Si(100)-(2×1) with the dangling bond of every dimer atom saturated by one Cl, surface Si atom (bonded to Cl and 2 Si, and to C of the adsorbate; 1.8 Å below the adsorbate-free surface's top heavy atom) beside reacted CF3COOH (inserted into a surface Si-Si bond), adsorbed at an areal density of 0.85/nm² | r2SCAN ΔSCF on r2SCAN+rVV10 geometries (remark: other products may be lower) | BE(Si 2p3/2) relative to E_vac of the surface prior to adsorption (single-line experimental calibration): 106.06 eV | Si 2p3/2 chemical shift referenced to the substrate's own Si 2p3/2 line: 1.13 eV | initial-state part of BE(Si 2p3/2) − BE(substrate Si 2p3/2): 0.70 eV | Si 2p3/2 final-state shift vs. the substrate line: 0.43 eV